DFT results

monoclinic CaHfPd4P4 (C2/m), uniaxial strain ∥ [010]: -1%
functional: DFT (PBE)
maximum first-shell Pd–neighbour separation r_max: 3.056 Å
mean transverse normal strain: 0.472 %

PdNiSi2 (Pmn21), -1% biaxial strain in the (010) plane
functional: DFT-LDA
maximum first-shell Pd–neighbour separation r_max: 2.813 Å
strain perpendicular to the (010) plane: 0.967 %

monoclinic Rb4Pd3Ni3S8 (C2), (001) plane strained biaxially by +1%
functional: r2SCAN meta-GGA
maximum first-shell Pd–neighbour separation r_max: 2.366 Å
strain perpendicular to the (001) plane: -0.721 %

monoclinic PtPd2NiSi4 (Pm), 1.5 GPa
functional: DFT (PBEsol)
maximum first-shell Pd–neighbour separation r_max: 2.834 Å
(V − V0)/V0: -0.823 %

orthorhombic PdS2 (Pbca), (001) plane strained biaxially by -2.4%
functional: PBE+D3(BJ)
maximum first-shell Pd–neighbour separation r_max: 2.321 Å
strain perpendicular to the (001) plane: 4.994 %

monoclinic Fe3Co8Pd (P2/m), (010) plane strained biaxially by -1%
functional: DFT (PBEsol)
maximum first-shell Pd–neighbour separation r_max: 2.548 Å
strain perpendicular to the (010) plane: 1.275 %

Pd3IrPt2Ge3 (Pm), -3% biaxial strain in the (010) plane
functional: r2SCAN meta-GGA
maximum first-shell Pd–neighbour separation r_max: 3.150 Å
strain perpendicular to the (010) plane: 4.306 %

orthorhombic Pd3P (Pnma), uniaxial strain ∥ [010]: +0.8%
functional: r2SCAN meta-GGA
maximum first-shell Pd–neighbour separation r_max: 2.627 Å
mean transverse normal strain: -0.276 %